Computed values

the gas-phase dissociation Co(EtCp)2 → Co(EtCp) + EtCp / PBE0-D3(BJ)//ωB97X-D3(BJ) (remark: not checked against measurements) / bond dissociation energy (BDE) at 0 K 3.61 eV
aqueous cleavage of the Al-N bond of Al(OH)2(H2O)-NHAl(OH)2(H2O) (a cluster model of AlN) by H2O2 (keeping its O-O bond), 3 added explicit waters, c(etchant) = 1 mol/L, via initial addition of the new group to the metal / B3LYP-D4/C-PCM (remark: this method missed its lab check; the metal has fewer neighbors than in many solids, so may react far more easily than its film; the metal may hold too few waters; ωB97M-V's barriers on metals are below measured ones; forms with a further bridge, which can be much lower, were left out) / rise in G at 25 °C evaluated between the same two points as the ωB97M-V barrier 68.3 kJ mol⁻¹
InGaZnO4 (amorphous, low density, 4.75 g/cm³), In atom (with a share of the trapped electrons; neighbours O at 2.10, 2.14 and 2.21 Å; nearest metal Zn at 2.63 Å; 4.96 Å from the defect) at interstitial H (charge -1; as a hydroxyl; nearest metals Zn at 2.4 Å, In at 2.7 Å, Ga at 3.0 Å, Zn at 3.4 Å and Zn at 4.0 Å) / DFT-r2SCAN (remark: not checked against measurements; a learned potential made the glass; metals trap two of the electrons, and in HSE06 such forms are almost never as stable as charge +1; includes a lasting rearrangement of the glass; without the cell's charged background, about 0.2 eV higher per unit of positive charge; with the core hole its sign may differ) / initial-state In 1s core-level binding energy shift relative to the In average in the defect-free film -0.01 eV / initial-state In 1s core-level binding energy shift relative to the same atom in the defect-free structure 0.37 eV
bare (111) face of copper, reaction [C4H9S]* + HfI4 → I* + [C4H9S]HfI3 at a full inhibitor layer of butanethiol (bound by BuSH → C4H9S* + ½ H2; 6.1 per nm²), 1.48 nm² surface unit cell / optB88-vdW//r2SCAN+rVV10 (remark: not checked against measurements; a surface atom is drawn up, over an unknown barrier) / energy of the adsorbed products relative to the separated reactants 0.75 eV / ΔE, separated reactants → separated products 1.73 eV
a-In–Ga–Zn–O with cation ratio In:Ga:Zn = 3:2:1, In atom (neighbours O at 2.14, 2.14, 2.19, 2.19, 2.25 and 2.29 Å; nearest metal Ga at 3.20 Å; 4.66 Å from the defect) at an O vacancy (charge +1; the missing O was bonded to 1 In and 2 Ga; nearest metals Ga at 1.8 Å, Ga at 2.1 Å, In at 2.6 Å, Ga at 3.3 Å and Zn at 3.6 Å) / LAK on r2SCAN geometries (remark: a learned potential made the glass; it may ionize in a larger cell; this form is never the stable one in HSE06) / s contribution to the local spin moment in the PAW sphere 0.004 electrons / p spin population ρp inside the atom's PAW sphere 0.001 electrons / nd↑ − nd↓ in the atom's PAW sphere 0.000 electrons
MgSiO3 (amorphous), reaction Mg-O + HF → Mg-F + H-O of one molecule with one Mg-O bond, at one 2.02 Å bond picked for a low product, with the attacked Mg bonded to 5 O, and the leaving O to 1 Si and 2 Mg at angles of 91° and 137° to the bond / rev-vdW-DF2 on r2SCAN+rVV10 geometries (remark: barely checked against measurements; a learned potential made the glass; other bonds change too; probably about 0.2 eV too low, to judge by coupled cluster on molecules; the search is unsure in glasses with a metal; a higher saddle may lie on the way) / transition-state energy above the molecule's lowest state beside the bond 0.95 eV
monoclinic HfO2 [P21/c], Re on Hf's site, net spin 2 μB at charge -1 and 3 μB at charge -2 / DD-r2SCAN (remark: a lower electronic state was found; one charge is never the lowest (negative U); the spin is unsure; one vibration describes it poorly; such values missed their lab check) / Huang–Rhys factor in charge state -1, starting from the geometry of charge state -2 92 / effective phonon energy at charge -1, -1/-2 configuration coordinate 23 meV / effective phonon energy at charge -2, -1/-2 configuration coordinate 18 meV
BCl3 on Mo(110) / rev-vdW-DF2 (remark: this method missed its lab check on binding energies) / Gibbs adsorption energy within the harmonic approximation at 200 °C and 10 Pa -0.91 eV / Gibbs adsorption energy within the harmonic approximation at 300 °C and 10 Pa -0.66 eV / Gibbs adsorption energy within the harmonic approximation at 400 °C and 10 Pa -0.41 eV
amorphous indium-gallium oxide (1:1 In:Ga), O atom (bonded to 1 In and 2 Ga; 3.08 Å from the defect) at an O vacancy (charge 0; the missing O was bonded to 2 In and 1 Ga; nearest metals In at 1.6 Å, In at 1.8 Å, Ga at 2.2 Å, Ga at 3.6 Å and Ga at 3.7 Å) / DFT-r2SCAN (remark: such values missed their lab check; a learned potential made the glass) / electric quadrupole coupling constant C_Q of the O-17 nucleus 6.38 MHz / electric-field-gradient (EFG) asymmetry η 0.22
a-In–Ga–Zn–O with cation ratio In:Ga:Zn = 2:2:1, O atom (bonded to 2 In, 1 Ga and 1 Zn; 3.61 Å from the defect) at interstitial H (charge -1; as H on metal; nearest metals In at 1.9 Å, In at 2.0 Å, Ga at 2.8 Å, Ga at 3.0 Å and In at 3.3 Å) / DFT-r2SCAN (remark: such values missed their lab check; a learned potential made the glass; usually not the lowest form at this charge) / electric quadrupole coupling constant C_Q of the O-17 nucleus -1.85 MHz / electric-field-gradient (EFG) asymmetry η 0.35
α-N4Si3, Se_N center, Wyckoff 6c, CN = 3 (Si), d_avg = 1.73 Å / DD-RSH-CAM (remark: a charge may not be stable; the carriers may be the host's own; this method missed its lab check) / lowest stable defect charge state -4 e
Mo_Al substitution at the (101)[010] STGB in θ-CuAl2, segregant areal density 1.08 nm^-2 / DFT-PBEsol (remark: not checked against measurements; a lower structure of the clean boundary exists) / minimum E_seg with respect to an equivalent bulk CuAl2 site (negative if bound) -0.22 eV
ZB AsGa, N_As–Si_Ga pair, charge -1, atom: N with 1 Si at 1.72 Å and 2 Ga at 1.96 to 1.97 Å, part of the defect / r2SCAN ΔSCF (remark: such values missed their lab check; one k-point can split like atoms by about 0.3 eV) / N 1s core-level shift with respect to N_As in the 0 charge state -1.14 eV / initial-state term of ΔEB(N 1s) (reference: N on the As site, defect charge 0) -1.48 eV / final-state relaxation contribution to the N 1s BE shift (reference: N on the As sublattice at charge 0) 0.34 eV
Sr/Ti co-substituted wurtzite GaN with cation-site fractions of 12.5% Sr and 12.5% Ti, zero stress, single Ga36Sr6Ti6N48 SQS, homogeneous polarization switching via the nonpolar h-BN-like phase / DFT-PBEsol (remark: the same calculation in r2SCAN+rVV10 missed its lab check; real films switch at far lower fields) / intrinsic Ec from the steepest slope of the path (forward) 33.6 MV/cm / homogeneous-switching coercive field from the path's steepest slope, backward 30.6 MV/cm
a-In–Ga–Zn–O with cation ratio In:Ga:Zn = 3:1:2, O atom (bonded to 3 In and 1 Zn; 3.63 Å from the defect) at an O vacancy holding one H (charge +1; as H on metal; the missing O was bonded to 1 In and 3 Zn; nearest metals Zn at 2.0 Å, In at 2.1 Å, Zn at 2.4 Å, Zn at 2.5 Å and Zn at 3.4 Å) / HSE06 on r2SCAN geometries (remark: such values missed their lab check; a learned potential made the glass) / electric quadrupole coupling constant C_Q of the O-17 nucleus 1.28 MHz
α-cristobalite SiO2(101) surface with 4.9 single silanol groups per nm², surface O atom (bonded to Si, and to Hf of the adsorbate; 0.1 Å above the adsorbate-free surface's top heavy atom) beside the adsorbed product of the step O-Hf(MeCp)2(OMe)* + H2O → O-Hf(MeCp)2(OH)* + MeOH (earlier: Hf(MeCp)2Me(OMe) binds at O-H and loses Me as CH4), surface concentration Γ = 0.61 nm⁻² / r2SCAN+rVV10 (remark: the product may have lower forms) / d(O–Si) 1.60 angstrom / O–Hf(ads) bond length 1.98 angstrom